First-principles data

DFT-r2SCAN run on 4H-SiC (No. 186), Al incorporated on the Si sublattice, 4H polytype, charge -1, C3v symmetry, atom: the defect's Al, with 4 C as neighbours finished: ω_E (stiffest axis, all other atoms clamped) = 453 cm^-1, middle principal Einstein frequency of the atom with the rest of the lattice held fixed = 453 cm^-1, Einstein wavenumber along the softest principal axis (all other atoms fixed) = 448 cm^-1